* SiC in P63mc, Cl on C's site at the Si core of the basal 90° Shockley partial, 4H polytype, Burgers vector 1/3⟨1-100⟩, line along ⟨11-20⟩, glide plane (0001), core structure: glide set, with the single-period reconstruction, one defect per 12.3 Å of line: HSE06 on r2SCAN geometries (remark: not checked against measurements; an electronic state is unsure) bulk defect level (0/-1) above E_v 2.86 eV